## LaNi2Sb2 (space group I4/mmm), element: Ni
r2SCAN results
avg. screening shift (Ni 2p3/2): 0.00 eV

## L12 Ni3Ge, element: Ni
r2SCAN results
avg. screening shift (Ni 2p3/2): -0.27 eV

## ScHfNiIr5 (space group P4/mmm), element: Ni
r2SCAN results
avg. screening shift (Ni 2p3/2): -0.40 eV

## LiNi2P2 (space group I4/mmm), element: Ni
r2SCAN results
avg. screening shift (Ni 2p3/2): -0.19 eV